boron-doped diamond (Fd-3m, 1.56% of C sites substituted, 2.8×10²¹ cm⁻³), periodic dopants in charge state q = 0, undoped lattice parameters from r2SCAN
functional: r2SCAN
mean stress-free linear lattice strain: 0.161 %
(Δa/a)/N_dopant: 0.58 Å3

amorphous oxide with a metal composition of In:Ga:Zn = 1:1:4, Ga atom (bonded to 4 O; 3.95 Å from the defect) at interstitial H (charge -1; as a hydroxyl; nearest metals Ga at 2.5 Å, Zn at 2.6 Å, Zn at 2.6 Å, In at 2.6 Å and Zn at 2.7 Å)
functional: r2SCAN
remark: not checked against measurements; a learned potential made the glass; it may ionize in a larger cell; metals trap two of the electrons, and in HSE06 such forms are almost never as stable as charge +1; without the cell's charged background, about 0.2 eV higher per unit of positive charge; with the core hole its sign may differ
initial-state Ga 1s binding energy relative to the average for gallium in the defect-free film: -0.21 eV
change in the atom's initial-state Ga 1s binding energy on introducing the defect: -0.10 eV

Cu on W's site in amorphous W4N, mean over sites
functional: PBEsol on r2SCAN geometries
remark: not checked against measurements; a learned potential made the glass; sites were chosen for an easy hop of the host's atom
dopant–vacancy pair binding energy, adjacent W vacancy, positive if attractive: 0.00 eV
migration barrier into a neighboring W vacancy: 0.38 eV
excess activation energy of vacancy-mediated hopping over W's own (hop barrier difference less vacancy binding): -0.29 eV

the gas-phase reaction Mo(CO)5(thf) → Mo(CO)5 + THF, thf: tetrahydrofuran
functional: PBE0-D3(BJ)
Mo-O bond distance to the departing ligand in the reactant complex: 2.285 angstrom
Wiberg-Mayer bond order to the leaving group (total): 0.20
relaxed force constant of the bond that breaks: 96 N/m
q_Bader(LG), reactant (LG = leaving group): 0.05 e
electronic bond dissociation energy without fragment relaxation: 112 kJ mol⁻¹

gas-phase reaction Al(N(CH3)2)Cl2 → AlHCl2 + CH3NCH2
functional: r2SCAN+rVV10//PBE0-D3(BJ)
remark: the same calculation in ωB97M-V missed its lab check on main-group barriers; the saddle lies below the separated products
activation enthalpy at 298 K (one step): 147.1 kJ mol⁻¹

the gas-phase dissociation Ga(PH3)⁺ → Ga + PH3⁺
functional: ωB97M-V//ωB97X-D3(BJ)
remark: not checked against measurements
D(0 K): 4.69 eV

gaseous TaCl3(OiPr), name: trichloro(isopropoxo)tantalum
functional: ωB97M-V//ωB97X-D3(BJ)
remark: spin-contaminated
negative-ion energy change on relaxing from the neutral's geometry: -0.72 eV

PSG with a cation fraction P/(P + Si) of 1/9 (model Si₃₂P₄O₇₄), reaction P-O + H2 → P-H + H-O of one molecule with one P-O bond, attack at the P of one PO4 unit, 1.59 Å bond taken as typical, leaving O shared by 2 P with a bridging angle of 133°
functional: r2SCAN on r2SCAN+rVV10 geometries
remark: barely checked against measurements; the glass is a bond-switching model; probably about 0.2 eV too low, to judge by coupled cluster on molecules; the highest of 2 saddles; the H passes by way of another atom; a higher saddle may lie on the way
ETS (vs. free gas + empty glass): 2.46 eV
activation energy relative to the molecule's lowest-energy state next to the bond: 2.45 eV

amorphous oxide with a metal composition of In:Ga:Zn = 1:3:2, Ga atom (bonded to 5 O; 3.33 Å from the defect) at interstitial H (charge -1; as H on metal; nearest metals Ga at 1.6 Å, Zn at 1.8 Å, Ga at 3.0 Å, Ga at 3.3 Å and Zn at 3.4 Å)
functional: r2SCAN
remark: such values missed their lab check; a learned potential made the glass; usually not the lowest form at this charge
NQCC C_Q for Ga-71: -13.1 MHz
ηQ: 0.73

MoCl5 adsorbed on Si0.5Ge0.5(100)-(2×1), with one H on each dimer atom, coverage 0.82 per nm², intact
functional: r2SCAN+rVV10
remark: one random arrangement of the alloy; a bond of the surface opens
shortest adsorbate–surface Mo–Ge distance: 2.63 angstrom
shortest adsorbate–surface Cl–Ge distance: 2.35 angstrom
largest Mo-Cl bond length change, adsorbed minus free molecule: 0.329 angstrom

cobalt disilicide (CoSi₂) (space group Fm-3m, #225), fluorite-type structure, under a constant hydrostatic pressure of 4 GPa, in shear on (001) along [110], other stresses relaxed, stress and strain counted from the hydrostatic state
functional: PBEsol
true shear stress at a shear strain of 1.4%: 1.39 GPa
true shear stress at a shear strain of 3.5%: 3.45 GPa
true shear stress at a shear strain of 7%: 6.63 GPa
true shear stress at a shear strain of 10.5%: 9.15 GPa

amorphous In-Ga-Zn oxide (In:Ga:Zn = 4:2:3), O atom (bonded to 1 In, 2 Ga and 1 Zn; 3.94 Å from the defect) at interstitial H (charge +1; as a hydroxyl; nearest metals In at 2.7 Å, Ga at 2.7 Å, In at 2.8 Å, In at 2.8 Å and Ga at 3.2 Å)
functional: r2SCAN
remark: not checked against measurements; a learned potential made the glass; without the cell's charged background, about 0.2 eV higher per unit of positive charge; with the core hole its sign may differ
initial-state O 1s binding energy relative to the average for oxygen in the defect-free film: 0.29 eV
change in the atom's initial-state O 1s binding energy on introducing the defect: 0.22 eV